DFT results

Task: estimate the r²SCAN result for LiBaN (Pnma).
Answer: cell volume per atom 18.6 Å3/atom